{"formula": "ZnVO3", "sg": "Cmcm", "xc": "SOGGA", "E_f [eV/atom]": -2.0}
{"formula": "Ga4In2N4SbP", "sg": "Cm", "xc": "r2SCAN", "mean interatomic distance between indium and its 2 nearest neighbouring atoms [Å]": 2.341}